First-principles data

| Formula | Symmetry | Functional | Remark | Result |
|---|---|---|---|---|
| perovskite LiEuH3 | - | DFT (r2SCAN) | - | mean Bader basin volume V_Bader of Li 3.0 Å³; mean Bader basin volume V_Bader of Eu 19.4 Å³; mean Bader basin volume V_Bader of H 9.7 Å³ |
| GdPdCd | #189 | DFT (r2SCAN) | - | bare intraband plasma frequency ħω_p 3.47 eV; smallest principal value of unscreened ħω_p 3.07 eV; energy of the lowest plasmon mode 11.35 eV; −Re(ε)/Im(ε) at a wavelength of 633 nm 0.31; solar absorptivity of the opaque material 40 %; daylight transmission at 10 nm thickness 34 % |
| Hf2RuSi2 | #12 | DFT (r2SCAN) | - | avg. Im ε_inter for λ from 800 to 2500 nm 32 |
| SrAcCrO4 | #107 | r²SCAN+U | - | net magnetic moment μ 0.0 Bohr magnetons per atom |
| ScHfPd2 | #225 | DFT (r2SCAN) | metallic, and in good metals electrons carry most of the heat | bulk modulus divided by modulus of rigidity 3.87; longitudinal wave speed cL 4.34 km s⁻¹; vt 1.90 km s⁻¹; vm 2.15 km s⁻¹; TD 244 K; minimum lattice thermal conductivity κ_min 0.66 W/(m K) |
| L11 AgSbTe2 | - | r²SCAN+rVV10 | - | average Ag Bader charge 0.20 e; average Sb Bader charge 0.58 e; average Te Bader charge -0.39 e |
| Na3LiNiSeO6 | C2 | r²SCAN+U | - | ΔHf -1.6 eV/atom |
| Tl2SrTe2 | #166 | r²SCAN + SOC | - | electronic band gap at the r2SCAN+SOC level 1.15 eV |